Simulation summary

crystal  space group  theory  result
PbAl2O4  Ama2  r2SCAN  11 component of the elastic stiffness tensor in Voigt notation 143 GPa; 12 component of the elastic stiffness tensor in Voigt notation 48.6 GPa; 13 component of the elastic stiffness tensor in Voigt notation 38.7 GPa; 22 component of the elastic stiffness tensor in Voigt notation 130 GPa; 23 component of the elastic stiffness tensor in Voigt notation 39.8 GPa; 33 component of the elastic stiffness tensor in Voigt notation 143 GPa
Au2SrSi2  I4/mmm, tetragonal  r2SCAN  11 component of the elastic stiffness tensor in Voigt notation 99.2 GPa; 12 component of the elastic stiffness tensor in Voigt notation 68.1 GPa; 13 component of the elastic stiffness tensor in Voigt notation 69.1 GPa; 33 component of the elastic stiffness tensor in Voigt notation 117 GPa; 44 component of the elastic stiffness tensor in Voigt notation 24.5 GPa; 66 component of the elastic stiffness tensor in Voigt notation 17.6 GPa
KCu2VS4  Ama2  r2SCAN  11 component of the elastic stiffness tensor in Voigt notation 42.1 GPa; 12 component of the elastic stiffness tensor in Voigt notation 15.0 GPa; 13 component of the elastic stiffness tensor in Voigt notation 11.1 GPa; 22 component of the elastic stiffness tensor in Voigt notation 35.9 GPa; 23 component of the elastic stiffness tensor in Voigt notation 14.4 GPa; 33 component of the elastic stiffness tensor in Voigt notation 91.4 GPa
TaCoAu  I4mm  r2SCAN  11 component of the elastic stiffness tensor in Voigt notation 275 GPa; 12 component of the elastic stiffness tensor in Voigt notation 204 GPa; 13 component of the elastic stiffness tensor in Voigt notation 164 GPa; 33 component of the elastic stiffness tensor in Voigt notation 305 GPa; 44 component of the elastic stiffness tensor in Voigt notation 104 GPa; 66 component of the elastic stiffness tensor in Voigt notation 153 GPa
Be5Pd  F-43m, cubic  r2SCAN  11 component of the elastic stiffness tensor in Voigt notation 355 GPa; 12 component of the elastic stiffness tensor in Voigt notation 50.7 GPa; 44 component of the elastic stiffness tensor in Voigt notation 136 GPa
NiCoMg2La6  I4/m, tetragonal  r2SCAN  16 component of the elastic stiffness tensor in Voigt notation 0.4 GPa
NbP4O12  C2/c, monoclinic  r2SCAN  11 component of the elastic stiffness tensor in Voigt notation 126 GPa; 12 component of the elastic stiffness tensor in Voigt notation 7.0 GPa; 13 component of the elastic stiffness tensor in Voigt notation 16.9 GPa; 22 component of the elastic stiffness tensor in Voigt notation 75.3 GPa; 23 component of the elastic stiffness tensor in Voigt notation 18.9 GPa; 33 component of the elastic stiffness tensor in Voigt notation 36.3 GPa
ZnAg7  Fm-3m, cubic  r2SCAN  11 component of the elastic stiffness tensor in Voigt notation 122 GPa; 12 component of the elastic stiffness tensor in Voigt notation 95.4 GPa; 44 component of the elastic stiffness tensor in Voigt notation 44.0 GPa
Ni2Fe3SbP6O24  R3, rhombohedral  r2SCAN+U  11 component of the elastic stiffness tensor in Voigt notation 250 GPa; 12 component of the elastic stiffness tensor in Voigt notation 121 GPa; 13 component of the elastic stiffness tensor in Voigt notation 90.9 GPa; 33 component of the elastic stiffness tensor in Voigt notation 205 GPa; 44 component of the elastic stiffness tensor in Voigt notation 53.6 GPa; 14 component of the elastic stiffness tensor in Voigt notation 0.8 GPa
ZnRh3Y4  P4/mmm, tetragonal  r2SCAN  11 component of the elastic stiffness tensor in Voigt notation 148 GPa; 12 component of the elastic stiffness tensor in Voigt notation 74.3 GPa; 13 component of the elastic stiffness tensor in Voigt notation 78.2 GPa; 33 component of the elastic stiffness tensor in Voigt notation 144 GPa; 44 component of the elastic stiffness tensor in Voigt notation 36.5 GPa; 66 component of the elastic stiffness tensor in Voigt notation 24.3 GPa
Cr3SbP4O16  Pm, monoclinic  r2SCAN+U  44 component of the elastic stiffness tensor in Voigt notation 48.4 GPa; 55 component of the elastic stiffness tensor in Voigt notation 40.5 GPa; 66 component of the elastic stiffness tensor in Voigt notation 42.9 GPa; 15 component of the elastic stiffness tensor in Voigt notation 7.7 GPa; 25 component of the elastic stiffness tensor in Voigt notation -16.3 GPa; 35 component of the elastic stiffness tensor in Voigt notation 35.6 GPa
AgBSe2  C2/m, monoclinic  r2SCAN+rVV10  46 component of the elastic stiffness tensor in Voigt notation -2.4 GPa